Simulation summary

According to PBE, indium(I) sulfide (Pn-3m, no. 224) has a theoretical band gap of 0.00 eV.
According to PET-MAD-S 1.6 (machine-learned potential), Cs2PtH3F3 (Fmm2) has a bulk modulus of 18 GPa.